First-principles data

- HfTaNb4 [C2/m]: r²SCAN elastic tensor component C46 -4.2 GPa
- Zr2Te4O11Br2 [P-1, No. 2]: r2SCAN+rVV10 elastic tensor component C44 21.8 GPa, elastic tensor component C55 38.5 GPa, elastic tensor component C66 30.0 GPa, elastic tensor component C14 5.3 GPa, elastic tensor component C15 9.1 GPa, elastic tensor component C16 -12.3 GPa
- Zr4GeSi3 [Pm]: r²SCAN elastic tensor component C11 301 GPa, elastic tensor component C12 74.7 GPa, elastic tensor component C13 77.6 GPa, elastic tensor component C22 244 GPa, elastic tensor component C23 109 GPa, elastic tensor component C33 235 GPa
- Ti2CrAl2CuS8 [Cm, No. 8]: r²SCAN elastic tensor component C46 8.9 GPa
- calcium silver aluminum fluoride CaAg2AlF8 [P2/m, No. 10]: r²SCAN elastic tensor component C44 5.0 GPa, elastic tensor component C55 32.0 GPa, elastic tensor component C66 12.4 GPa, elastic tensor component C15 -13.5 GPa, elastic tensor component C25 1.6 GPa, elastic tensor component C35 -0.1 GPa
- intermetallic Ni2Pt [Cmcm, No. 63]: r²SCAN elastic tensor component C11 296 GPa, elastic tensor component C12 186 GPa, elastic tensor component C13 190 GPa, elastic tensor component C22 321 GPa, elastic tensor component C23 184 GPa, elastic tensor component C33 326 GPa
- Ir3PtGa4 [P4/mmm]: r²SCAN elastic tensor component C11 399 GPa, elastic tensor component C12 109 GPa, elastic tensor component C13 188 GPa, elastic tensor component C33 282 GPa, elastic tensor component C44 36.2 GPa, elastic tensor component C66 62.8 GPa
- calcium silver cobalt fluoride Ca2AgCoF8 [Cmmm, No. 65]: r2SCAN+U elastic tensor component C44 13.0 GPa, elastic tensor component C55 20.3 GPa, elastic tensor component C66 8.9 GPa
- C26H34Br2N2 [P-1, No. 2]: r2SCAN+rVV10 elastic tensor component C44 5.9 GPa, elastic tensor component C55 6.3 GPa, elastic tensor component C66 3.4 GPa, elastic tensor component C14 0.0 GPa, elastic tensor component C15 0.0 GPa, elastic tensor component C16 1.0 GPa
- intermetallic LiAu3 [Pm-3m, No. 221]: r²SCAN elastic tensor component C11 134 GPa, elastic tensor component C12 104 GPa, elastic tensor component C44 31.6 GPa
- intermetallic Mg3AgZn [Cmcm, No. 63]: r²SCAN elastic tensor component C11 112 GPa, elastic tensor component C12 51.1 GPa, elastic tensor component C13 10.0 GPa, elastic tensor component C22 57.6 GPa, elastic tensor component C23 50.1 GPa, elastic tensor component C33 110 GPa
- SrCuAl2 [Cmcm]: r²SCAN elastic tensor component C11 130 GPa, elastic tensor component C12 26.3 GPa, elastic tensor component C13 35.1 GPa, elastic tensor component C22 84.0 GPa, elastic tensor component C23 18.1 GPa, elastic tensor component C33 118 GPa
- rubidium thorium fluoride Rb2ThF6 [P-62m, No. 189]: r²SCAN elastic tensor component C11 70.7 GPa, elastic tensor component C12 36.4 GPa, elastic tensor component C13 23.3 GPa, elastic tensor component C33 125 GPa, elastic tensor component C44 15.9 GPa
- zirconium titanium telluride Zr2TiTe4 [C2/m, No. 12]: r2SCAN+rVV10 elastic tensor component C11 117 GPa, elastic tensor component C12 31.1 GPa, elastic tensor component C13 34.7 GPa, elastic tensor component C22 93.0 GPa, elastic tensor component C23 42.0 GPa, elastic tensor component C33 112 GPa
- Pt5Ga [Cmmm]: r²SCAN elastic tensor component C44 88.0 GPa, elastic tensor component C55 82.7 GPa, elastic tensor component C66 69.5 GPa
- yttrium gallium sulfide Y2GaS [R-3m, No. 166]: r²SCAN elastic tensor component C11 129 GPa, elastic tensor component C12 39.0 GPa, elastic tensor component C13 58.2 GPa, elastic tensor component C33 131 GPa, elastic tensor component C44 70.4 GPa, elastic tensor component C14 30.6 GPa
- La5Ge2Sb [I4/mcm]: r²SCAN elastic tensor component C11 91.7 GPa, elastic tensor component C12 29.8 GPa, elastic tensor component C13 33.1 GPa, elastic tensor component C33 65.0 GPa, elastic tensor component C44 28.8 GPa, elastic tensor component C66 28.2 GPa
- C26H36N2O2 [P-1, No. 2]: r2SCAN+rVV10 elastic tensor component C45 -4.0 GPa, elastic tensor component C46 1.8 GPa, elastic tensor component C56 -0.5 GPa
- barium telluride Ba2Te3 [P-1, No. 2]: r2SCAN+rVV10 elastic tensor component C24 9.5 GPa, elastic tensor component C25 -1.4 GPa, elastic tensor component C26 -1.9 GPa, elastic tensor component C34 2.0 GPa, elastic tensor component C35 6.1 GPa, elastic tensor component C36 8.0 GPa
- Mg3Mo2O11Se [P-1, No. 2]: r²SCAN elastic tensor component C24 6.3 GPa, elastic tensor component C25 0.3 GPa, elastic tensor component C26 2.9 GPa, elastic tensor component C34 13.7 GPa, elastic tensor component C35 11.0 GPa, elastic tensor component C36 0.5 GPa
- BaZr(PO4)2 [P-3]: r²SCAN elastic tensor component C11 79.2 GPa, elastic tensor component C12 -9.0 GPa, elastic tensor component C13 30.4 GPa, elastic tensor component C33 79.9 GPa, elastic tensor component C44 38.3 GPa, elastic tensor component C14 7.5 GPa
- lanthanum yttrium sulfide La2YS3 [P-3m1, No. 164]: r²SCAN elastic tensor component C11 142 GPa, elastic tensor component C12 44.6 GPa, elastic tensor component C13 75.4 GPa, elastic tensor component C33 120 GPa, elastic tensor component C44 70.5 GPa, elastic tensor component C14 31.6 GPa
- intermetallic Ni5Cu3Zn3 [P1, No. 1]: r²SCAN elastic tensor component C44 95.1 GPa, elastic tensor component C55 67.5 GPa, elastic tensor component C66 65.8 GPa, elastic tensor component C14 -11.0 GPa, elastic tensor component C15 -21.4 GPa, elastic tensor component C16 -25.2 GPa
- intermetallic SrCaCuAl [R3m, No. 160]: r2SCAN+rVV10 elastic tensor component C11 47.3 GPa, elastic tensor component C12 21.9 GPa, elastic tensor component C13 17.1 GPa, elastic tensor component C33 24.4 GPa, elastic tensor component C44 7.0 GPa, elastic tensor component C14 4.4 GPa